DFT results

DFT (r2SCAN) run on La4SbSe2S (Imma), neutral Sb vacancy, 32-atom cell, from the pure elements finished: ΔEf = 3.6 eV
DFT (PBEsol) run on hexagonal lithium arsenide (Li3As) (P63/mmc), neutral Li interstitial, 24-atom cell, As-rich finished: ΔEf = 1.6 eV
r2SCAN+D3(BJ) run on cubic Ta-Ru compound Ta15Ru (Pm-3m), neutral vacancy on the Ta sublattice (site 1 of 4), 32-atom cell, Ru-rich (remark: doubtful) finished: ΔEf = 3.8 eV
rVV10 run on monoclinic NbTeBr3 (P2/c), neutral Nb-on-Te antisite defect, 40-atom cell, from the pure elements finished: ΔEf = 1.0 eV
DFT (r2SCAN) run on orthorhombic sodium thallium bromide (NaTl3Br4) (Cmmm), neutral vacancy on the Tl sublattice (site 2 of 2), 32-atom cell, from the pure elements finished: ΔEf = 2.0 eV
SevenNet-0 (machine-learned potential) run on trigonal Au-Cu-Sn compound Au3Cu5Sn8 (P3m1), neutral vacancy on the Sn sublattice (site 6 of 8), 48-atom cell, from the pure elements finished: ΔEf = 0.9 eV
DFT (PBEsol) run on tetragonal Hf-Ni-Al compound Hf2Ni9Al (P4/mmm), neutral vacancy on the Al sublattice, 48-atom cell, from the pure elements finished: ΔEf = 4.2 eV
DFT (PBEsol) run on trigonal magnesium cadmium zinc oxide (MgCdZn4O6) (P3), neutral Mg-on-Zn antisite defect (site 1 of 2), 36-atom cell, from the pure elements finished: ΔEf = -2.4 eV
r2SCAN+SOC run on tetragonal silver tin selenide (Ag4SnSe5) (I4/m), neutral Ag-on-Sn antisite defect, 40-atom cell, from the pure elements (remark: doubtful: it includes the strain energy of another functional's geometry) finished: ΔEf = 1.3 eV
SevenNet-l3i5 (machine-learned potential) run on SrBiNO5 (P1), neutral O vacancy (site 6 of 6), 32-atom cell, from the pure elements finished: ΔEf = 1.2 eV
MS1 run on monoclinic magnesium cadmium oxide (Mg2CdO3) (Cc), neutral vacancy on the Mg sublattice (site 2 of 2), 36-atom cell, from the pure elements (remark: doubtful: it includes the strain energy of another functional's geometry) finished: ΔEf = 8.5 eV
DFT (r2SCAN) run on tetragonal Rb2AsOF5 (I4mm), neutral vacancy on the Rb sublattice, 36-atom cell, from the pure elements finished: ΔEf = 5.8 eV
r2SCAN+rVV10 run on tetragonal SrNi4SbAs2 (P4/mmm), neutral Sr interstitial, 32-atom cell, from the pure elements finished: ΔEf = 2.7 eV
DFT (PBEsol) run on rhombohedral plutonium oxide (PuO) (R-3m), neutral vacancy on the O sublattice, 28-atom cell, Pu-rich finished: ΔEf = 0.8 eV
MS1 run on monoclinic barium calcium silver sulfide (Ba2CaAg2S4) (C2/m), neutral vacancy on the Ag sublattice, 36-atom cell, from the pure elements (remark: doubtful: it includes the strain energy of another functional's geometry) finished: ΔEf = 0.7 eV
DFT (PBEsol) run on Sc9HfAl2 (P4/mmm), neutral Sc vacancy (site 4 of 4), 24-atom cell, from the pure elements finished: ΔEf = 2.0 eV
HSE06+D3(BJ) run on trigonal HfTaSSe3 (P3m1), neutral Ta interstitial, 24-atom cell, from the pure elements (remark: doubtful: it includes the strain energy of another functional's geometry) finished: ΔEf = -0.1 eV
r2SCAN+SOC run on tetragonal Ti-Ta-Cu compound TiTaCu (P4/nmm), neutral C interstitial defect, 24-atom cell, from the pure elements (remark: doubtful: it includes the strain energy of another functional's geometry) finished: ΔEf = -1.2 eV
DFT (r2SCAN) run on orthorhombic Zn4SSeTe2 (Pmm2), neutral Se-on-S antisite defect, 32-atom cell, from the pure elements finished: ΔEf = 0.1 eV
DFT (PBEsol) run on Ba4PbSn3O12 (Im-3m), neutral Li interstitial, 40-atom cell, from the pure elements finished: ΔEf = -0.5 eV
DFT-LDA run on Rb2CaAgF6 (P4/mmm), neutral F vacancy (next to 2 Ca), 30-atom cell, from the pure elements (remark: doubtful: it includes the strain energy of another functional's geometry) finished: ΔEf = 3.1 eV
PET-MAD-S 1.6 (machine-learned potential) run on tetragonal hafnium palladium hydride (Hf2PdH2) (I4/mmm), neutral vacancy on the Hf sublattice, 25-atom cell, from the pure elements finished: ΔEf = 1.9 eV
PET-MAD-S 1.6+D3(BJ) (machine-learned potential) run on monoclinic CdHg2S2Se (C2), neutral Hg interstitial, 24-atom cell, from the pure elements finished: ΔEf = 1.8 eV
r2SCAN+SOC run on monoclinic K2HSBr (P21/m), neutral Ne interstitial defect, 40-atom cell, from the pure elements (remark: doubtful: it includes the strain energy of another functional's geometry) finished: ΔEf = 0.4 eV